First-principles data

[PBEsol] Ca2Pd3Ge in #166: minimum eigenvalue of the electron-phonon resistivity tensor ρe-ph at 300 K = 8.09 μΩ-cm, ratio of the resistivity along the least conductive direction to that along the most conductive = 2.22, ρph(77 K) from Ziman's resistivity formula = 2.23 μΩ-cm, phonon-limited temperature coefficient of resistivity α (300 K) = 0.35 % per K, τ_Drude(300 K) = 21.0 fs, Drude plasma frequency ωp from PBEsol = 4.27 eV
[PBEsol] LiZnGa in P-6m2: net magnetization = 0.00 μB/atom